Simulation summary

We ran r2SCAN+D3(BJ) on ordered Ba0.5Ca0.5Mg2Sb2 [Cmmm, orthorhombic] ((1,1) superlattice) and found that its strong-absorption onset (α = 10 μm⁻¹) is 1.871 eV, its reflectivity at 589 nm is 43.88 %, its real refractive index (589 nm) is 4.600, its absorption index k at 589 nm is 1.195, its real refractive index (193 nm) is 0.856 and its absorption index k at 193 nm is 2.183.